a-HfO2 covered by Rh | r2SCAN with HSE06 band edges (remark: a learned potential made the glass; doubtful) | hole barrier 3.19 eV
scheelite-type SrZnF4(112) on an orthorhombic Cs2S3(110) substrate | r2SCAN+rVV10 | work of separation 0.561 J/m² | shortest distance across 2.33 Å | interface dipole 1.62 eV